DFT results

The reaction HfCp(NMe2)3 → Hf(C5H5)(NMe2)2* + NMe2* (HfCp(NMe2)3 = (cyclopentadienyl)tris(dimethylamido)hafnium) at a full inhibitor layer of diethyl sulfide (bound by Et2S → C4H9S* + ½ H2; 2.7 per nm²) on Cu (111), bare (1.48 nm² cell) was studied in r²SCAN+rVV10 (remark: not checked against measurements; the inhibitors move aside, over an unknown barrier), where its transition-state energy (relative to the separated reactants) equals 1.71 eV, its activation barrier (from the adsorbed state) equals 2.45 eV, its shift of the transition-state energy by the inhibitor (inhibited less uninhibited surface, each at its best site) equals 2.48 eV and its reaction energy (from the separated reactants to the adsorbed products) equals 1.43 eV.